rSCAN gives Al1 Ir1 O4 (Cmmm) a calculated band gap of 0.00 eV.
When unstrained MoC (NaCl type, Fm-3m) is measured, the band gap is 0 eV (a metal, no gap). WC+SOC predicts that WC-type MoC ((0001)-plane biaxial strain: +1%) has a calculated band gap of 0.00 eV.
HSEsol predicts that Al1 Ca2 Co1 O5 (P1) (remark: not the ground state) has a calculated band gap of 2.46 eV.
r2SCANh gives As2 In2 K1 O1 Rb1 (Cm) (shear strain of +0.75% between the [010] and [100] directions) a calculated band gap of 1.71 eV.